Formula; Space group; Functional; Remark; Result
CsRbTeF4Br2; I-4m2; HSE06; doubtful; m_h* (harmonic average over directions) 0.894 m₀
potassium lithium cadmium telluride (KLiCdTe2); #119; TASK; -; m_h* (harmonic average over directions) 0.534 m₀
CsRbLiInH6; P3m1; PBEsol; -; "m_h* (harmonic average over directions) 0.736 m₀; polycrystalline shear modulus in the Voigt-Reuss-Hill approximation 11.59 GPa; polycrystalline Young's modulus (Hill) 28.67 GPa; elastic constant C11 35.56 GPa; elastic constant C12 11.88 GPa"
Na2GeCl4; Cmmm; HISS; -; "m_h* (harmonic average over directions) 2.258 m₀; polycrystalline shear modulus in the Voigt-Reuss-Hill approximation 10.40 GPa; polycrystalline Young's modulus (Hill) 25.99 GPa; ω_max(Γ) of the simulation cell 224.2 1/cm; Poisson's ratio (Voigt–Reuss–Hill average) 0.249; longitudinal acoustic velocity (polycrystalline average) 3.605 km/s"